Calculated properties

Calculations on Co₄Ni₈Zn₃Ga (P4/mmm) with r2SCAN yield an enthalpy of formation of -0.11 eV atom⁻¹.